Simulation summary

rock-salt indium(II) selenide, In-site Al (Al_{In}), substitution level 1/16
functional: PBE
a-axis length: 5.906 angstrom
mean dopant–neighbour distance over the 6 closest atoms: 2.678 angstrom
relative change in mean atomic volume: -0.733 %

delta2-molybdenum mononitride, (10-10) surface plane, 7.5 Å thick
functional: MACE-MPA-0 (machine-learned potential)
E_surf: 0.89 J m⁻²

cubic perovskite caesium lead chloride
functional: PBE
formation enthalpy: -1.57 eV atom⁻¹

wurtzite AlAs (P63mc), (11-20) surface, 4.0 Å film
functional: PBEsol
conduction band minimum below the vacuum level: 3.78 eV
measured: AlAs (zincblende, F-43m): electron affinity = 3.5 eV (298 K)

HfSSe (Cm), 2D sheet, 1-layer
functional: PBE+D3(BJ)
cleaving energy: 0.40 J m⁻²

diamond-cubic germanium (Fd-3m), (111) surface plane, 10.0 Å film with H-terminated surfaces
functional: HSE06
ionisation energy: 4.87 eV

RuAl2 (I4/mmm), neutral vacant Ru site (Va_{Ru}), -0.5% biaxial strain in the (001) plane, 27-atom supercell
functional: PBEsol
avg. 1NN radial relaxation around the defect (+ outward, − inward): -0.028 angstrom
maximum displacement of a host atom from its unrelaxed position: 0.075 angstrom

Hf4S2Se3Te3 (P3m1), neutral Te on the Se site (Te_{Se}) (site 2 of 3), periodic cell with 36 atoms
functional: PBE+D3(BJ)
avg. 1NN radial relaxation around the defect (+ outward, − inward): 0.074 angstrom
maximum displacement of a host atom from its unrelaxed position: 0.085 angstrom

PtNiSiGe (P4mm)
functional: PBE
remark: doubtful: the average over energy may be far from the value at the Fermi level itself, and can even change the other way
density of states within about 0.4 eV of the Fermi energy: 0.261 states/eV per atom

Na3SbSeS3 (R3m), Sb-site Sn (Sn_{Sb}), substitution level 1/4
functional: r²SCAN+rVV10
remark: doubtful: it includes the strain energy of another functional's geometry
energy of substitution: 0.40 eV

Sr2CuO4, slab cut parallel to the (001) plane, ~12 Å thick, indexed on the ordered crystal's axes
functional: WC
remark: doubtful
density of states within about 0.2 eV of the Fermi energy: 0.602 states/eV per atom

rhombohedral antimony(III) selenide, 2D sheet, 3L
functional: r²SCAN+D3(BJ)
calculated minimum direct energy gap: 0.377 eV
measured: bulk Sb2Se3 (phase not stated): smallest direct gap = 1.17 eV (polycrystal, stoichiometric)